DFT results

Lu3Au5 (space group P-62m) by PET-OMAD-S (machine-learned potential) -> formation energy -0.7 eV/atom
Co5Al6 (space group C2/m) by DFT-r2SCAN -> lattice constant a 6.853 Å, lattice constant b 11.98 Å, lattice constant c 4.001 Å
AuBiTe (space group P213) by PET-OMat-S (machine-learned potential) (remark: without LO-TO splitting) -> highest zone-center phonon frequency 115 cm-1
LaPdAuIn (space group R3m) by MS1 -> density of states within about 0.2 eV of the Fermi level 0.589 states/eV per atom, mean Fermi velocity 5.388 10⁵ m/s
Fe6Co (space group R-3) by MACE-MPA-0 (machine-learned potential) -> volume 12 Å³/atom
Li2NbOsO6 (space group R-3), V substituting for Os, 1 in 4 by DFT-r2SCAN (remark: not the ground state) -> density of states within about 0.4 eV of the Fermi level 0.144 states/eV per atom, spin polarisation near the Fermi level 51.61 %, net spin moment of the cell 8.775 μB, largest spin moment on one atom 1.280 μB
PtAu2Zn (space group I-4m2), substitutional Ag impurity at the Pt site, sublattice concentration 1/8 by DFT-r2SCAN -> density of states within about 0.4 eV of the Fermi level 0.247 states/eV per atom
BaSr2Pd (space group Cmcm), substitutional Hf impurity at the Sr site, sublattice concentration 1/12 by DFT-PBEsol -> density of states within about 0.4 eV of the Fermi level 0.881 states/eV per atom
YCu2BiO2Se2 (space group P4mm), substitutional Ti impurity at the Y site, sublattice concentration 1/4 by DFT-PBEsol -> substitution energy 2.8 eV
Sc3Si5 (space group P31m) by r2SCAN-L -> density of states within about 0.4 eV of the Fermi level 0.378 states/eV per atom
TaSn2SSe5 (space group Cm) by r2SCAN+D3(BJ)-ATM -> formation energy -0.6 eV/atom
ScPd2Ag (space group P4/mmm) by DFT-r2SCAN (remark: doubtful: the average over energy may be far from the value at the Fermi level itself, and can even change the other way) -> density of states within about 0.4 eV of the Fermi level 0.480 states/eV per atom
Ba5Ga (space group P4/mmm) by PET-MAD-S 1.6 (machine-learned potential) -> lowest optical phonon at the zone centre (negative if imaginary) 22.47 cm⁻¹
Sr3NiAg (space group C2/m), (110) surface, t_film = 12.0 Å by SCAN+rVV10 (remark: doubtful: it includes the strain energy of another functional's geometry) -> surface energy 0.7 J/m2
PtAg3 (space group C2/m) by DFT-HSE06 -> density of states within about 0.2 eV of the Fermi level 0.271 states/eV per atom, mean Fermi velocity 10.59 10⁵ m/s
BaTeO4 (space group P21/c), S substituting for O (site 2 of 4), 1 in 32 by DFT-HSE06 -> lattice constant a 5.970 Å, lattice constant b 5.106 Å, lattice constant c 14.87 Å, mean distance from the doped site to its 2 nearest neighbours 2.414 Å, change in volume per atom 1.932 %
CaFeNiSi2 (space group I-4m2), neutral Si on the Fe site, 45 atoms per supercell by DFT-HSE06 -> density of states within about 0.4 eV of the Fermi level 0.310 states/eV per atom
Mg3Se2Te (space group Cc), Sb substituting for Te, 1 in 8 by DFT-r2SCAN -> net spin moment of the cell 1 μB, largest spin moment on one atom 0.351 μB
Ti12InSn3 (space group Pmmm) by DFT (LDA) -> density of states within about 0.4 eV of the Fermi level 1.527 states/eV per atom
CeAgAs2 (space group P4/nmm), (100) surface, t_film = 6.1 Å by DFT-PBEsol -> mean distance to the nearest neighbour 2.738 Å, distance between the film's outermost nuclei 4.077 Å, shortest distance between two atoms 2.579 Å
KAuCl2 (space group C2/m), (100) surface, 8.1 Å film by DFT-PBEsol -> electron affinity 2.7 eV
GaAl2P2Sb (space group Cm) by r2SCAN-L (remark: doubtful: it includes the strain energy of another functional's geometry) -> formation energy -0.5 eV/atom
Na2CdGeO4 (space group I-4), (100) surface, t_film = 12.8 Å by mBEEF -> ionization energy 6.3 eV
ordered Mg0.2Hg0.4Zn0.4Te (space group R3m) by HISS -> mean electron effective mass 0.09 m_e